Calculated properties

According to r²SCAN, the (111) surface of Ni4Al3Si5 in P-43m has a barrier to splitting gaseous H2 in r2SCAN of 0.17 eV, a transition-state energy for splitting H2 in r2SCAN of 0.17 eV and an energy of H2's fragments side by side in r2SCAN of -0.73 eV. According to r²SCAN, a (001)-oriented surface of Hf₂TiSi₅As in Pmmn, orthorhombic (remark: on (001), nearest to As) has a barrier to splitting gaseous H2 in r2SCAN of 0.95 eV, a transition-state energy for splitting H2 in r2SCAN of 0.95 eV and an energy of H2's fragments side by side in r2SCAN of -0.37 eV. At the r²SCAN level, a (10-14)-oriented surface of MgNbN₂ in R-3m, rhombohedral shows a barrier to splitting gaseous H2 in r2SCAN of 0.69 eV, a barrier to splitting adsorbed H2 in r2SCAN of 0.75 eV, a transition-state energy for splitting H2 in r2SCAN of 0.69 eV, an adsorption energy of whole H2 in r2SCAN of -0.06 eV and an energy of H2's fragments side by side in r2SCAN of 0.25 eV. At the r²SCAN level, a (001)-oriented surface of TaSiSb in P4/nmm, tetragonal shows a barrier to splitting gaseous H2 in r2SCAN of 1.07 eV, a transition-state energy for splitting H2 in r2SCAN of 1.07 eV and an energy of H2's fragments side by side in r2SCAN of 0.64 eV. At the r²SCAN level, a (001)-oriented surface of YZrSb in I4/mmm, tetragonal shows a barrier to splitting gaseous H2 in r2SCAN of 0.46 eV, a barrier to splitting adsorbed H2 in r2SCAN of 0.59 eV, a transition-state energy for splitting H2 in r2SCAN of 0.46 eV, an adsorption energy of whole H2 in r2SCAN of -0.13 eV and an energy of H2's fragments side by side in r2SCAN of -0.25 eV. At the r²SCAN level, a (100)-oriented surface of CeN in Fm-3m, cubic shows a barrier to splitting gaseous H2 in r2SCAN of 0.17 eV, a barrier to splitting adsorbed H2 in r2SCAN of 0.24 eV, a transition-state energy for splitting H2 in r2SCAN of 0.17 eV, an adsorption energy of whole H2 in r2SCAN of -0.07 eV and an energy of H2's fragments side by side in r2SCAN of -0.12 eV. At the r²SCAN level, a (103)-oriented surface of HfNi₂Si₂ in I4/mmm, tetragonal (remark: on (103), with the saddle 0.03 eV below the gas) shows a barrier to splitting gaseous H2 in r2SCAN of 0.00 eV. According to r²SCAN, a (100)-oriented surface of YPdSi₃ in I4mm, tetragonal (remark: on (100), nearest to Si and Y) has a barrier to splitting gaseous H2 in r2SCAN of 0.79 eV, a barrier to splitting adsorbed H2 in r2SCAN of 0.99 eV, a transition-state energy for splitting H2 in r2SCAN of 0.79 eV and an energy of H2's fragments side by side in r2SCAN of 0.73 eV. According to r²SCAN, a (114)-oriented surface of Pd₂CuAg₅ in I4mm, tetragonal (remark: on the second side of (114), nearest to Pd) has a barrier to splitting gaseous H2 in r2SCAN of 0.00 eV, a barrier to splitting adsorbed H2 in r2SCAN of 0.30 eV, a transition-state energy for splitting H2 in r2SCAN of 0.00 eV and an energy of H2's fragments side by side in r2SCAN of -0.32 eV. According to r²SCAN, a (0001)-oriented surface of ThAlGeSi in P-3m1, trigonal has a barrier to splitting gaseous H2 in r2SCAN of 0.92 eV, a transition-state energy for splitting H2 in r2SCAN of 0.92 eV and an energy of H2's fragments side by side in r2SCAN of -0.61 eV. At the r²SCAN level, the (010) surface of TiGeSi in Cmcm (remark: on (010), nearest to Ge and Ti) shows a barrier to splitting gaseous H2 in r2SCAN of 0.85 eV and a transition-state energy for splitting H2 in r2SCAN of 0.85 eV. According to r²SCAN, the (21-1) surface of Pd2CuAg7 in Pm (remark: on the first side of (21−1), nearest to Pd) has a barrier to splitting gaseous H2 in r2SCAN of 0.05 eV, a barrier to splitting adsorbed H2 in r2SCAN of 0.27 eV and a transition-state energy for splitting H2 in r2SCAN of 0.05 eV. According to r²SCAN, a (112)-oriented surface of PdAu₅Cd in Cm, monoclinic (remark: on the second side of (112), nearest to Pd) has a barrier to splitting gaseous H2 in r2SCAN of 0.21 eV, a barrier to splitting adsorbed H2 in r2SCAN of 0.36 eV, a transition-state energy for splitting H2 in r2SCAN of 0.21 eV and an energy of H2's fragments side by side in r2SCAN of -0.08 eV. At the r²SCAN level, a (102)-oriented surface of BaMg₄Si₃ in P4/mmm, tetragonal (remark: on (102), nearest to Ba and Si) shows a barrier to splitting gaseous H2 in r2SCAN of 0.42 eV, a barrier to splitting adsorbed H2 in r2SCAN of 0.50 eV, a transition-state energy for splitting H2 in r2SCAN of 0.42 eV and an energy of H2's fragments side by side in r2SCAN of 0.23 eV. At the the study of a molecule's splitting in DFT (r2SCAN, on a path from the gas that only a learned potential relaxed) level, the (10-13) surface of Ti4GeN3 in P63/mmc (remark: on the TiGeN side of (10−13)) shows a barrier to splitting gaseous H2 in r2SCAN of 0.00 eV. At the r²SCAN level, the (111) surface of PtGaAl in F-43m shows a barrier to splitting gaseous H2 in r2SCAN of 0.55 eV, a transition-state energy for splitting H2 in r2SCAN of 0.55 eV and an energy of H2's fragments side by side in r2SCAN of -0.06 eV.